{"formula": "1L MoS₂ covered by amorphous SiO₂", "case": "O vacancy (charge 0; 1.8 Å into the amorphous SiO2 from the interface; nearest its centre are Si at 1.3 Å, Si at 1.6 Å and O at 2.2 Å) in a stack", "xc": "PBEsol on HSE06+D3(BJ) geometries", "remark": "atoms' shifts narrowly missed their lab check; one small model of the interface", "initial-state O 1s core-level shift (CLS) in binding energy due to the defect for a single atom at 2.7 Å from its centre (higher in value of 2 inequivalent sites there) [eV]": -0.03, "defect-induced initial-state ΔE_B(Si 2p) for one atom at a distance of 3.3 Å from the defect center [eV]": -0.14, "defect-induced initial-state ΔE_B(O 1s) for one atom at a distance of 3.3 Å from the defect center [eV]": -0.05, "defect-induced initial-state ΔE_B(Si 2p) for one atom at a distance of 3.5 Å from the defect center [eV]": 0.02, "defect-induced initial-state ΔE_B(Si 2p) for one atom at a distance of 3.6 Å from the defect center [eV]": -0.08, "defect-induced initial-state ΔE_B(S 2p) for one atom at a distance of 3.6 Å from the defect center [eV]": 0.01}
{"formula": "amorphous HfO2 on amorphous InGaZnO4", "case": "O vacancy (charge +2; 0.9 Å into the amorphous InGaZnO4 from the interface; nearest its centre are O at 2.2 Å, O at 2.2 Å and O at 2.2 Å) in a stack", "xc": "PBEsol on HSE06 geometries", "remark": "atoms' shifts narrowly missed their lab check; one small model of the interface; includes a wider rearrangement of the stack", "defect-induced initial-state ΔE_B(O 1s) for one atom at a distance of 3.4 Å from the defect center [eV]": 0.55, "initial-state In 3d core-level shift (CLS) in binding energy due to the defect for a single atom at 3.4 Å from its centre (lower in value of 2 inequivalent sites there) [eV]": 0.19, "initial-state In 3d core-level shift (CLS) in binding energy due to the defect for a single atom at 3.4 Å from its centre (higher in value of 2 inequivalent sites there) [eV]": 0.47, "defect-induced initial-state ΔE_B(O 1s) for one atom at a distance of 3.5 Å from the defect center [eV]": 0.22}
{"formula": "SiO₂ on (11̄00) 4H-SiC", "case": "interstitial C (charge -1; spin moment 1 μB; 1.2 Å into the amorphous SiO2 from the interface; nearest its centre are C at 0.0 Å, O at 1.3 Å and O at 1.3 Å) in a stack", "xc": "PBEsol on HSE06 geometries", "remark": "atoms' shifts narrowly missed their lab check; one small model of the interface", "initial-state O 1s core-level shift (CLS) in binding energy due to the defect for a single atom at 1.3 Å from its centre (lower in value of 2 inequivalent sites there) [eV]": -0.48, "initial-state O 1s core-level shift (CLS) in binding energy due to the defect for a single atom at 1.3 Å from its centre (higher in value of 2 inequivalent sites there) [eV]": 0.16, "defect-induced initial-state ΔE_B(Si 2p) for one atom at a distance of 1.8 Å from the defect center [eV]": -0.79, "defect-induced initial-state ΔE_B(Si 2p) for one atom at a distance of 2.6 Å from the defect center [eV]": -0.60, "defect-induced initial-state ΔE_B(O 1s) for one atom at a distance of 2.7 Å from the defect center [eV]": -0.22, "defect-induced initial-state ΔE_B(O 1s) for one atom at a distance of 2.8 Å from the defect center [eV]": -0.51}
{"formula": "amorphous Al₂O₃ film on amorphous InGaZnO₄", "case": "O vacancy with added F (charge +1; 0.7 Å into the amorphous Al2O3 from the interface; nearest its centre are F at 0.0 Å, Al at 1.9 Å and Al at 1.9 Å) in a stack", "xc": "PBEsol on HSE06 geometries", "remark": "atoms' shifts narrowly missed their lab check; one small model of the interface; includes a wider rearrangement of the stack", "initial-state O 1s core-level shift (CLS) in binding energy due to the defect for a single atom at 3.2 Å from its centre (higher in value of 2 inequivalent sites there) [eV]": 0.69, "defect-induced initial-state ΔE_B(Al 2p) for one atom at a distance of 3.2 Å from the defect center [eV]": 0.40, "defect-induced initial-state ΔE_B(In 3d) for one atom at a distance of 3.4 Å from the defect center [eV]": 0.42, "defect-induced initial-state ΔE_B(Al 2p) for one atom at a distance of 3.4 Å from the defect center [eV]": 0.19}
{"formula": "amorphous Ta2O5 between TiN(001) electrodes with 5.2 more O per nm²", "case": "O vacancy (1.9 Å into the amorphous Ta2O5 from the electrode's outer plane; nearest its centre are O at 1.8 Å, Ti at 2.2 Å and Ta at 2.4 Å) in a stack", "xc": "PBEsol on r2SCAN geometries", "remark": "atoms' shifts narrowly missed their lab check; one small model of the interface; a lower structure may be missing", "defect-induced initial-state ΔE_B(O 1s) for one atom at a distance of 1.8 Å from the defect center [eV]": 0.38, "defect-induced initial-state ΔE_B(Ti 2p) for one atom at a distance of 2.2 Å from the defect center [eV]": 0.02, "defect-induced initial-state ΔE_B(Ta 4f) for one atom at a distance of 2.4 Å from the defect center [eV]": -0.02, "defect-induced initial-state ΔE_B(N 1s) for one atom at a distance of 2.4 Å from the defect center [eV]": 0.37, "defect-induced initial-state ΔE_B(N 1s) for one atom at a distance of 2.9 Å from the defect center [eV]": 0.19, "initial-state O 1s core-level shift (CLS) in binding energy due to the defect for a single atom at 3.0 Å from its centre (lower in value of 2 inequivalent sites there) [eV]": 0.02}
{"formula": "orthorhombic Hf₀.₅Zr₀.₅O₂ capacitor with W(001) electrodes and 6.0 excess oxygen atoms per nm²", "case": "F on O's site (2.4 Å into the orthorhombic Hf0.5Zr0.5O2 from the electrode's outer plane that the polarization points towards; nearest its centre are F at 0.0 Å, Zr at 2.1 Å and Zr at 2.1 Å) in a stack", "xc": "PBEsol on r2SCAN geometries", "remark": "atoms' shifts narrowly missed their lab check; one small model of the interface; the stack has a lower, rebuilt form", "defect-induced initial-state O 1s binding-energy shift for one atom 2.7 Å from the defect center (highest value among 3 site types at that distance) [eV]": 0.14, "defect-induced initial-state ΔE_B(W 4f) for one atom at a distance of 2.8 Å from the defect center [eV]": -0.12, "defect-induced initial-state ΔE_B(O 1s) for one atom at a distance of 2.8 Å from the defect center [eV]": 0.06, "defect-induced O 1s BE shift without final-state effects (mean of 2 atoms 3.0 Å from the defect center) [eV]": -0.01, "defect-induced initial-state ΔE_B(O 1s) for one atom at a distance of 3.2 Å from the defect center [eV]": 0.13, "defect-induced initial-state ΔE_B(Hf 4f) for one atom at a distance of 3.3 Å from the defect center [eV]": 0.02}
{"formula": "amorphous HfO2 on amorphous InGa3Zn2O8", "case": "O vacancy with added 2 H (charge +4; 1.0 Å into the amorphous HfO2 from the interface; nearest its centre are O at 1.5 Å, H at 1.6 Å and O at 1.8 Å) in a stack", "xc": "PBEsol on HSE06 geometries", "remark": "atoms' shifts narrowly missed their lab check; one small model of the interface; includes a wider rearrangement of the stack; the passivant doesn't stay bonded at the defect", "defect-induced initial-state ΔE_B(O 1s) for one atom at a distance of 2.5 Å from the defect center [eV]": 0.89, "defect-induced initial-state ΔE_B(O 1s) for one atom at a distance of 2.7 Å from the defect center [eV]": 0.55, "defect-induced initial-state ΔE_B(Hf 4f) for one atom at a distance of 2.9 Å from the defect center [eV]": 0.57, "defect-induced initial-state ΔE_B(O 1s) for one atom at a distance of 3.3 Å from the defect center [eV]": 0.88, "initial-state O 1s core-level shift (CLS) in binding energy due to the defect for a single atom at 3.5 Å from its centre (lower in value of 2 inequivalent sites there) [eV]": 0.43, "initial-state O 1s core-level shift (CLS) in binding energy due to the defect for a single atom at 3.5 Å from its centre (higher in value of 2 inequivalent sites there) [eV]": 0.91}
{"formula": "(001)-oriented monoclinic HfO₂ on amorphous SiO₂", "case": "O vacancy with 2 Al in place of 2 Hf beside it (charge 0; 1.3 Å into the monoclinic HfO2 from the interface; nearest its centre are O at 2.1 Å, Al at 2.2 Å and Al at 2.3 Å) in a stack", "xc": "PBEsol on HSE06 geometries", "remark": "atoms' shifts narrowly missed their lab check; one small model of the interface", "initial-state O 1s core-level shift (CLS) in binding energy due to the defect for a single atom at 3.1 Å from its centre (higher in value of 2 inequivalent sites there) [eV]": -0.07, "defect-induced initial-state ΔE_B(Hf 4f) for one atom at a distance of 3.1 Å from the defect center [eV]": 0.00, "defect-induced initial-state ΔE_B(O 1s) for one atom at a distance of 3.2 Å from the defect center [eV]": -0.75, "defect-induced initial-state ΔE_B(O 1s) for one atom at a distance of 3.3 Å from the defect center [eV]": 0.03, "initial-state O 1s core-level shift (CLS) in binding energy due to the defect for a single atom at 3.4 Å from its centre (lower in value of 2 inequivalent sites there) [eV]": -0.22, "initial-state O 1s core-level shift (CLS) in binding energy due to the defect for a single atom at 3.4 Å from its centre (higher in value of 2 inequivalent sites there) [eV]": 0.04}
{"formula": "amorphous Al₂O₃ film on amorphous InGaZn₄O₇", "case": "O vacancy with added N (charge +2; spin moment 1 μB; 0.6 Å into the amorphous InGaZn4O7 from the interface; nearest its centre are N at 0.0 Å, O at 1.3 Å and Ga at 1.9 Å) in a stack", "xc": "PBEsol on HSE06 geometries", "remark": "atoms' shifts narrowly missed their lab check; one small model of the interface; includes a wider rearrangement of the stack", "defect-induced initial-state ΔE_B(O 1s) for one atom at a distance of 1.3 Å from the defect center [eV]": 2.93, "defect-induced initial-state ΔE_B(Ga 2p) for one atom at a distance of 1.9 Å from the defect center [eV]": -0.12, "defect-induced initial-state ΔE_B(Zn 2p) for one atom at a distance of 2.0 Å from the defect center [eV]": 0.82, "defect-induced initial-state ΔE_B(O 1s) for one atom at a distance of 2.6 Å from the defect center [eV]": 0.04, "defect-induced initial-state ΔE_B(Al 2p) for one atom at a distance of 2.7 Å from the defect center [eV]": 0.53, "defect-induced chemical shift of the oxygen 1s binding energy (initial state, one atom, 3rd highest value among 3 environments at 3.0 Å from the defect centre) [eV]": -0.03}
{"formula": "amorphous HfO₂ film on amorphous In₂O₃", "case": "O vacancy (charge +2; at the interface; nearest its centre are O at 1.9 Å, O at 2.0 Å and O at 2.3 Å) in a stack", "xc": "PBEsol on HSE06 geometries", "remark": "atoms' shifts narrowly missed their lab check; one small model of the interface; includes a wider rearrangement of the stack", "defect-induced initial-state O 1s binding-energy shift for one atom 3.3 Å from the defect center (highest value among 3 site types at that distance) [eV]": 0.35, "defect-induced initial-state ΔE_B(O 1s) for one atom at a distance of 3.4 Å from the defect center [eV]": 0.11, "defect-induced initial-state ΔE_B(O 1s) for one atom at a distance of 3.5 Å from the defect center [eV]": 0.34, "defect-induced initial-state ΔE_B(O 1s) for one atom at a distance of 3.6 Å from the defect center [eV]": 0.02, "defect-induced initial-state ΔE_B(In 3d) for one atom at a distance of 3.8 Å from the defect center [eV]": 0.38}
{"formula": "Si(001)/SiO₂/HfO₂ stack", "case": "O vacancy (charge +2; 0.9 Å into the amorphous SiO2 from the SiO2/HfO2 interface nearest the channel's upper face; nearest its centre are O at 2.4 Å, O at 2.4 Å and Si at 2.9 Å) in a stack", "xc": "PBEsol on HSE06 geometries", "remark": "atoms' shifts narrowly missed their lab check; one small model of the interface; includes a wider rearrangement of the stack; atoms move off their sites; a lower structure may be missing", "defect-induced initial-state ΔE_B(O 1s) for one atom at a distance of 3.1 Å from the defect center [eV]": 0.35, "defect-induced initial-state ΔE_B(Hf 4f) for one atom at a distance of 3.1 Å from the defect center [eV]": 0.40, "defect-induced initial-state ΔE_B(O 1s) for one atom at a distance of 3.2 Å from the defect center [eV]": -0.18, "defect-induced initial-state ΔE_B(Si 2p) for one atom at a distance of 3.2 Å from the defect center [eV]": 0.57, "defect-induced initial-state ΔE_B(O 1s) for one atom at a distance of 3.3 Å from the defect center [eV]": 0.27, "defect-induced initial-state ΔE_B(O 1s) for one atom at a distance of 3.4 Å from the defect center [eV]": 0.75}
{"formula": "amorphous HfO2 on amorphous Al2O3", "case": "interstitial H (charge +1; 1.9 Å into the amorphous HfO2 from the interface; nearest its centre are H at 0.0 Å, O at 1.0 Å and O at 1.9 Å) in a stack", "xc": "PBEsol on HSE06 geometries", "remark": "atoms' shifts narrowly missed their lab check; one small model of the interface; includes a wider rearrangement of the stack", "initial-state O 1s core-level shift (CLS) in binding energy due to the defect for a single atom at 2.8 Å from its centre (higher in value of 2 inequivalent sites there) [eV]": -0.04, "initial-state O 1s core-level shift (CLS) in binding energy due to the defect for a single atom at 3.0 Å from its centre (lower in value of 2 inequivalent sites there) [eV]": 0.15, "initial-state O 1s core-level shift (CLS) in binding energy due to the defect for a single atom at 3.0 Å from its centre (higher in value of 2 inequivalent sites there) [eV]": 0.35, "defect-induced initial-state ΔE_B(Hf 4f) for one atom at a distance of 3.1 Å from the defect center [eV]": 0.17, "defect-induced initial-state ΔE_B(O 1s) for one atom at a distance of 3.3 Å from the defect center [eV]": 0.00, "defect-induced initial-state ΔE_B(Al 2p) for one atom at a distance of 3.3 Å from the defect center [eV]": -0.08}
{"formula": "amorphous HfO₂ film on amorphous InGaZn₄O₇", "case": "O vacancy (charge +2; 2.7 Å into the amorphous InGaZn4O7 from the interface; nearest its centre are Zn at 2.0 Å, Zn at 2.1 Å and O at 2.4 Å) in a stack", "xc": "PBEsol on HSE06 geometries", "remark": "atoms' shifts narrowly missed their lab check; one small model of the interface; includes a wider rearrangement of the stack", "defect-induced initial-state ΔE_B(O 1s) for one atom at a distance of 3.4 Å from the defect center [eV]": 0.45, "initial-state Zn 2p core-level shift (CLS) in binding energy due to the defect for a single atom at 3.5 Å from its centre (lower in value of 2 inequivalent sites there) [eV]": 0.21, "initial-state Zn 2p core-level shift (CLS) in binding energy due to the defect for a single atom at 3.5 Å from its centre (higher in value of 2 inequivalent sites there) [eV]": 0.43, "initial-state O 1s core-level shift (CLS) in binding energy due to the defect for a single atom at 3.5 Å from its centre (lower in value of 2 inequivalent sites there) [eV]": 0.05, "initial-state O 1s core-level shift (CLS) in binding energy due to the defect for a single atom at 3.5 Å from its centre (higher in value of 2 inequivalent sites there) [eV]": 0.37}
{"formula": "SiO₂/Si(001)", "case": "Si dangling bond (backed by three Si, a model of the Pb1 centre) with added S (charge +1; at the interface; nearest its centre are S at 1.1 Å, Si at 1.1 Å and Si at 2.4 Å) in a stack", "xc": "PBEsol on HSE06 geometries", "remark": "atoms' shifts narrowly missed their lab check; one small model of the interface", "defect-induced initial-state ΔE_B(O 1s) for one atom at a distance of 4.0 Å from the defect center [eV]": 0.24, "defect-induced initial-state ΔE_B(Si 2p) for one atom at a distance of 4.2 Å from the defect center [eV]": 0.14, "initial-state O 1s core-level shift (CLS) in binding energy due to the defect for a single atom at 4.2 Å from its centre (lower in value of 2 inequivalent sites there) [eV]": 0.13, "initial-state O 1s core-level shift (CLS) in binding energy due to the defect for a single atom at 4.2 Å from its centre (higher in value of 2 inequivalent sites there) [eV]": 0.19, "defect-induced initial-state ΔE_B(Si 2p) for one atom at a distance of 4.6 Å from the defect center [eV]": 0.32}
{"formula": "Si₃N₄ with an overlayer of SiO₂", "case": "interstitial O (charge 0; 2.9 Å into the amorphous Si3N4 from the interface; nearest its centre are O at 0.0 Å, Si at 1.6 Å and Si at 1.6 Å) in a stack", "xc": "PBEsol on HSE06 geometries", "remark": "atoms' shifts narrowly missed their lab check; one small model of the interface; atoms move off their sites", "defect-induced initial-state ΔE_B(O 1s) for one atom at a distance of 3.4 Å from the defect center [eV]": 0.03, "defect-induced initial-state ΔE_B(Si 2p) for one atom at a distance of 3.4 Å from the defect center [eV]": 0.03, "defect-induced initial-state ΔE_B(Si 2p) for one atom at a distance of 3.5 Å from the defect center [eV]": 0.04}
{"formula": "a-SiO₂/a-InGaZnO₄ stack (model 2)", "case": "O vacancy with added N (charge -1; 1.7 Å into the amorphous SiO2 from the interface; nearest its centre are N at 0.0 Å, Si at 1.7 Å and Si at 1.7 Å) in a stack", "xc": "PBEsol on HSE06 geometries", "remark": "atoms' shifts narrowly missed their lab check; one small model of the interface", "defect-induced initial-state O 1s binding-energy shift for one atom 2.7 Å from the defect center (highest value among 3 site types at that distance) [eV]": -0.04, "initial-state O 1s core-level shift (CLS) in binding energy due to the defect for a single atom at 2.8 Å from its centre (lower in value of 2 inequivalent sites there) [eV]": -0.48, "initial-state O 1s core-level shift (CLS) in binding energy due to the defect for a single atom at 2.8 Å from its centre (higher in value of 2 inequivalent sites there) [eV]": -0.16, "defect-induced O 1s BE shift without final-state effects (mean of 2 atoms 3.2 Å from the defect center) [eV]": -0.12, "defect-induced initial-state ΔE_B(Si 2p) for one atom at a distance of 3.2 Å from the defect center [eV]": -0.22, "defect-induced initial-state ΔE_B(O 1s) for one atom at a distance of 3.3 Å from the defect center [eV]": -0.13}